DFT results

monoclinic SiC2F5 [No. 12] was studied in r2SCAN+rVV10, where its formation energy equals -2.4 eV per atom.

orthorhombic ScNi2Ga [No. 62] was studied in GGA-PBE, where its formation energy equals -0.5 eV per atom.